First-principles data

formula & symmetry & method & result \\
\hline
monoclinic Ag1 Mo1 Ta1 W1 & Pm, No. 6 & PBEsol & compression modulus 215 GPa \\
monoclinic Au1 C4 Cs2 N4 Rb1 & Cc, No. 9 & HISS+SOC & ΔE_mix vs. R3c Cs3AuC4N4 and R3c Rb3AuC4N4 1.943 meV/atom \\